First-principles data

formula  case  method  remark  result
Ge(111):H with one H on every top-layer Ge atom, after uptake of 3.2 HCl per nm²  reaction HCl(g) → HCl(surface, split or whole), 1.25 nm² supercell  RPBE//r2SCAN+rVV10  r2SCAN+rVV10 missed its lab check on metals; a rebuilt layer, which a real surface needn't reach  average reaction energy from zero to this coverage 0.03 eV; mean ΔE_rxn from 2.4 nm⁻² up to this coverage -0.18 eV
hydroxylated bixbyite Y2O3(111) slab with 3.1 OH_br per nm² plus 2.1 adsorbed HCl per nm²  reaction HCl(g) → HCl(surface, split or whole), 1.94 nm² supercell  RPBE//r2SCAN+rVV10  not checked against measurements; a rebuilt layer, which a real surface needn't reach  average reaction energy from zero to this coverage -1.68 eV; mean ΔE_rxn from 1.0 nm⁻² up to this coverage -1.48 eV
C54-type TiSi2(001), clean and reconstructed, after O adsorption at 23.0 nm⁻²  reaction H2O(g) → O(surface) + H2(g), 1.57 nm² supercell  RPBE//r2SCAN+rVV10  not checked against measurements; a rebuilt layer, which a real surface needn't reach  average reaction energy from zero to this coverage -1.32 eV
silicon (111) surface, initially bare with a (2×2) adatom and rest-atom structure, with 1.3 × 10¹⁴ Br atoms/cm² adsorbed  reaction 1/2 Br2(g) → Br(surface), 1.53 nm² supercell  HSE06//r2SCAN+rVV10  r2SCAN+rVV10 missed its lab check on metals  average reaction energy from zero to this coverage -2.27 eV
bare InP(110) following bromine adsorption, 8.2 × 10¹⁴ cm⁻² Br added  reaction HBr(g) → Br(surface) + 1/2 H2(g), 1.47 nm² supercell  r2SCAN+rVV10  this method missed its lab check on metals; a rebuilt layer, which a real surface needn't reach  average reaction energy from zero to this coverage -1.06 eV
GaN(10-10) with NH2 singly capping each uppermost Ga and H singly capping each uppermost N, 2.0 NH2 per nm² of which are substituted by F  reaction NH2(surface) + 1/2 F2(g) → F(surface) + 1/2 N2(g) + H2(g), 0.99 nm² supercell  HSE06//r2SCAN+rVV10  not checked against measurements  average reaction energy from zero to this coverage -2.80 eV
8.2 Cl atoms nm⁻² on initially bare CoSi2(111) ending in a Si-Co-Si trilayer  reaction 1/2 Cl2(g) → Cl(surface), 1.10 nm² supercell  r2SCAN+rVV10  not checked against measurements  average reaction energy from zero to this coverage -2.37 eV; mean ΔE_rxn from 3.6 nm⁻² up to this coverage -2.48 eV
fluorinated h-La2O3(0001) with F, rearranged, at 3.3 adsorbed HF per nm²  reaction HF(g) → HF(surface, split or whole), 1.20 nm² supercell  r2SCAN+rVV10  not checked against measurements; a rebuilt layer, which a real surface needn't reach  average reaction energy from zero to this coverage -1.63 eV; mean ΔE_rxn from 1.7 nm⁻² up to this coverage -1.87 eV
(100) surface of Si0.5Ge0.5, reconstructed p(2×2) with buckled dimers and initially bare, after adsorbing 3.3 Cl per square nanometre  reaction 1/2 Cl2(g) → Cl(surface), 1.23 nm² supercell  HSE06//r2SCAN+rVV10  r2SCAN+rVV10 missed its lab check on metals; one random arrangement of the alloy  average reaction energy from zero to this coverage -2.44 eV; mean ΔE_rxn from 1.6 nm⁻² up to this coverage -2.50 eV
Cl-covered Co(0001) at a coverage of 4.8 Cl atoms/nm², starting from the clean surface  reaction HCl(g) → Cl(surface) + 1/2 H2(g), 0.63 nm² supercell  RPBE//r2SCAN+rVV10  r2SCAN+rVV10 missed its lab check  average reaction energy from zero to this coverage -0.95 eV
initially bare diamond(100), with symmetric dimers (2×1), after adsorbing 15.8 HF per nm²  reaction HF(g) → HF(surface, split or whole), 1.01 nm² supercell  RPBE//r2SCAN+rVV10  r2SCAN+rVV10 missed its lab check on metals; r2SCAN+rVV10's magnetism here may be an artefact  average reaction energy from zero to this coverage -1.41 eV; mean ΔE_rxn from 11.9 nm⁻² up to this coverage -0.19 eV
O-covered Ta(110) at a coverage of 19.6 O atoms/nm², starting from the clean surface  reaction O(g) → O(surface), 0.92 nm² supercell  rev-vdW-DF2//r2SCAN+rVV10  r2SCAN+rVV10 missed its lab check; a rebuilt layer, which a real surface needn't reach  average reaction energy from zero to this coverage -7.70 eV
4H-SiC(000-1) surface with every top-layer C capped by one H, after 3.1 H per nm² are exchanged for I  reaction H(surface) + 1/2 I2(g) → I(surface) + 1/2 H2(g), 0.98 nm² supercell  rev-vdW-DF2//r2SCAN+rVV10  r2SCAN+rVV10 missed its lab check on metals; on the hexagonally stacked one of this polytype's two terraces  average reaction energy from zero to this coverage 0.19 eV
initially bare α-quartz SiO2(0001), closed by siloxane bridges, after replacing 7.0 O per nm² by S  reaction O(surface) + 1/2 S2(g) → S(surface) + 1/2 O2(g), 1.44 nm² supercell  RPBE//r2SCAN+rVV10  not checked against measurements  average reaction energy from zero to this coverage 2.66 eV
Br-covered Pd(111) at a coverage of 5.1 Br atoms/nm², starting from the clean surface  reaction 1/2 Br2(g) → Br(surface), 0.79 nm² supercell  rev-vdW-DF2//r2SCAN+rVV10  r2SCAN+rVV10 missed its lab check; its electronic state is in doubt; r2SCAN+rVV10's magnetism here may be an artefact  average reaction energy from zero to this coverage -1.81 eV; mean ΔE_rxn from 3.8 nm⁻² up to this coverage -1.71 eV
S-covered Al(100) at a coverage of 12.6 S atoms/nm², starting from the clean surface  reaction S(g) → S(surface), 1.27 nm² supercell  rev-vdW-DF2//r2SCAN+rVV10  r2SCAN+rVV10 missed its lab check; a rebuilt layer, which a real surface needn't reach  average reaction energy from zero to this coverage -5.04 eV